Compound & System & Functional & abs(ΔE_RPA) relative to the B1 phase [meV per atom] \\
\hline
wurtzite MgSe & type: rock salt & derived from the RPA on a second structure type (on r2SCAN's orbitals) & 7 \\